Computed values

rhombohedral NiPtF6 (space group R-3), (10-10) in-plane biaxial strain of -1.5%
functional: PBEsol+SOC
net moment: 0.25 μB/atom
experimental value: unstrained NiPtF6 (LiSbF6 type, R-3): saturation moment per atom 0.136 μB (4.2 K, magnetization vs 1/H)